Calculated properties

Crystal  Symmetry  System  Functional  Remark  Surface energy [J/m2]
Al12 Ba1 Cs1 La1 Li4 N16 Sr1  I$\bar{4}$, no. 82  (110) facet  DFT (r2SCAN)  may be polar  1.62
Cr1 F6 Si1  P$\bar{1}$, no. 2  (11$\bar{1}$) facet  r²SCAN+U+rVV10  -  0.42
BaHfTi2N4  P4/nmm  (001) surface  DFT-PBEsol  -  0.56
C3 In2 N6  R$\bar{3}$c, no. 167  (01$\bar{1}$2) facet  DFT (r2SCAN)  -  0.49
Cu3 La3 Se2 Sn2  I2$_1$3, no. 199  (111) facet  DFT (r2SCAN)  may be polar  0.92
O1 Sc4 Sn1  C2/c, no. 15  (10$\bar{1}$) facet  DFT (r2SCAN)  -  1.22
Nb1 P1  P$\bar{6}$m2, no. 187  (11$\bar{2}$2) facet  DFT (r2SCAN)  -  2.33
Cu1 Hf1 Ti1  P6$_3$/mmc, no. 194  (10$\bar{1}$3) facet  DFT (r2SCAN)  -  1.89
P4 Ta3 V1  Pmm2, no. 25  (205) facet  DFT (r2SCAN)  perhaps lowered by a distortion  2.44
Mg2 N4 Si1 Sn1  I$\bar{4}$2m, no. 121  (112) facet  DFT (r2SCAN)  may be polar  2.56
Ba2GaTaO6  P-3m1  (10-10) surface  DFT (r2SCAN)  -  1.28
Ni4Ge3Si  P21/m  (10-2) surface, no spin  r²SCAN+rVV10  -  1.83
Mg3 Mn3 O16 V4  R32, no. 155  (01$\bar{1}$2) facet  r²SCAN+U  -  1.05
Bi1 Cl1 F2 In2 O3  Pbcm, no. 57  (100) facet  r²SCAN+rVV10  -  0.21
C35 Si37  P3m1, no. 156  (10$\bar{1}$0) facet  DFT (r2SCAN)  -  2.26
Al3 B1 O6  Pnma, no. 62  (121) facet  DFT (r2SCAN)  -  1.77